{"compound": "Al2ScZn10", "space_group": "Immm, No. 71", "method": "r2SCAN+rVV10", "spin polarisation of the current, negative for the minority spin [%]": 0.0, "root-mean-square Fermi velocity [10⁵ m/s]": 7.87, "lowest plasma frequency of any direction [eV]": 4.56, "resistivity times mean free path [10⁻¹⁶ Ω m²]": 16.6, "resistivity times mean free path, along the best axis [10⁻¹⁶ Ω m²]": 13.3, "resistivity times mean free path, along the worst axis [10⁻¹⁶ Ω m²]": 19.4}